Simulation summary

crystal, case, theory, remark, low end of the range for log10 of the rate of uptake on H-capped SiGe normalised to that on SiO2 at 400 °C, low end of the range for log10 of the rate of uptake on H-capped SiGe normalised to that on SiO2 at 500 °C, low end of the range for log10 of the rate of uptake on H-capped SiGe normalised to that on SiO2 at 600 °C, upper bound of the log10 uptake rate on hydrogen-terminated SiGe relative to SiO2 at 400 °C, upper bound of the log10 uptake rate on hydrogen-terminated SiGe relative to SiO2 at 500 °C, upper bound of the log10 uptake rate on hydrogen-terminated SiGe relative to SiO2 at 600 °C
"Si0.5Ge0.5(100)-(2×1), with one H on each dimer atom versus amorphous SiO2 with 4.1 OH per nm²", "initial uptake of (tert-butyl)phosphine with no inhibitor, precursor at 10 Pa", transition-state theory on optB88-vdW//r2SCAN+rVV10 (no better than guessing on published processes), "r2SCAN+rVV10 missed its lab check on sticking probabilities; first steps on ideal surfaces, not a film's selectivity; one patch of a glass that a learned potential made; the limits are for a further step that takes 1 s or no time; the slab has a lower form; this approach missed its lab check on selectivity; uptake on SiO2 may be too low", 3.6, 2.5, 3.3, 11.2, 9.9, 8.9